DFT results

We ran r2SCAN on SnCdTeSe (space group C2) (remark: doubtful: it includes the strain energy of another functional's geometry) and found that its formation enthalpy is -0.4 eV atom⁻¹.
We ran PBEsol on cubic Ca3SbN (space group Pm-3m) (-2% uniaxial strain parallel to [110]) and found that its elastic strain energy is 3.567 meV atom⁻¹ and its uniaxial stress (tension positive) is -2.613 GPa.
When beta-InSe (space group P63/mmc) (under biaxial strain of +1.6% in the (0001) plane, other dimensions fixed) is calculated with PBE+D3, the lowest optical-branch frequency at the BZ center (negative for an imaginary mode) is 16.93 cm-1.
When trigonal HgCdSe2 (space group P3m1) is calculated with PBEsol, the formation enthalpy is -0.4 eV atom⁻¹.
We ran rSCAN on Hf3Mo3CN5 (space group P3m1) and found that its density of states N(E) averaged over approximately EF ± 0.4 eV is 0.480 states/eV per atom.
When ZrWTe8 (space group P422) is calculated with PET-OMat-S (machine-learned potential), the Voigt–Reuss–Hill shear modulus is 16.60 GPa, the VRH Young's modulus is 40.76 GPa, the elastic stiffness c11 is 60.62 GPa, the elastic stiffness c12 is 13.12 GPa, the elastic stiffness c13 is 3.60 GPa and the elastic stiffness c33 is 62.86 GPa.
When tetragonal TiBaO3 (+0.75% (001) biaxial strain) is calculated with rigid-ion Morse (force field) (remark: doubtful), the lowest optical-branch frequency at the BZ center (negative for an imaginary mode) is 189.4 cm-1.
When monoclinic ZnMg2Cl6 (space group C2/m) (+2% (100) biaxial strain) is calculated with HSE06@PBE, the theoretical band-gap energy is 6.0 eV.
When tetragonal Cd5Li2 (space group P4/mbm) is calculated with r2SCAN, the D_calc is 6.613 g/cm^3, the mean nearest-neighbour distance is 2.945 Å, the cell parameter a is 9.792 Å, the unit-cell parameter c is 3.017 Å and the average Cd-site bond length (10 nearest neighbors) is 3.000 Å.
We ran PW91 on trigonal AlGa2PAs2 (space group P3m1) (-2.4% uniaxial strain parallel to [0001]) and found that its elastic strain energy is 5.462 meV atom⁻¹ and its uniaxial stress (tension positive) is -3.207 GPa.
We ran PET-OMat-S (machine-learned potential) on rhombohedral Cd2AsCl (space group R-3m) and found that its formation enthalpy is -0.4 eV atom⁻¹.
We ran LDA on smithsonite (ZnCO3) (space group R-3c) (+1.6% (0001) biaxial strain) and found that its effective mass of electrons is 0.66 m0.
We ran WC on B2 AuMg (space group Pm-3m) (under biaxial strain of +3% in the (111) plane, other dimensions fixed) and found that its density of states N(E) averaged over approximately EF ± 0.2 eV is 0.298 states/eV per atom and its average vF is 13.14 10⁵ m/s.
Measurements on ZnS (zinc blende, F-43m) find a formation enthalpy of -49.2 kcal/mol (298 K). We ran RPBE on 4H-ZnS (space group P63mc) and found that its formation enthalpy is -0.8 eV atom⁻¹.
We ran r2SCAN on trigonal TaSnS4 (space group P3m1) (remark: doubtful: it includes the strain energy of another functional's geometry) and found that its formation enthalpy is -0.8 eV atom⁻¹.
When ω-WB2 is calculated with PBE, the density of states N(E) averaged over approximately EF ± 0.4 eV is 0.281 states/eV per atom.
When HfPtS4 (space group P2/m) (-1.2% biaxial strain in the (100) plane) is calculated with PBE+D3(BJ), the volume per atom is 19 Å^3/atom.
When PdFe (space group R-3m) is calculated with EAM (force field), the volume per atom is 13 Å^3/atom.
When SiGeO4 (space group Cmmm) is calculated with PBEsol, the formation enthalpy is -2.2 eV atom⁻¹.
When CoCuIn2 (space group P-6m2) is calculated with SCAN, the density of states N(E) averaged over approximately EF ± 0.2 eV is 0.415 states/eV per atom, the average vF is 4.666 10⁵ m/s, the near-EF spin polarization is -19.83 % and the largest local spin magnetic moment μ_spin is 1.456 Bohr magnetons.
When an ultrathin sheet of HgPSeS2 is calculated with PBEsol, the conduction band minimum below the vacuum level is 4.2 eV.
We ran PBEsol on TiSnO4 (space group Pnc2) (remark: doubtful) and found that its directional harmonic mean hole mass ⟨1/mh*⟩⁻¹ is 1.842 m0.
We ran PBE0@PBE on trigonal YLa5O9 (space group P3m1) and found that its theoretical band-gap energy is 6.6 eV.
When cubic Au8S (space group F-43m) is calculated with r²SCAN+D3(BJ), the density of states N(E) averaged over approximately EF ± 0.2 eV is 0.135 states/eV per atom.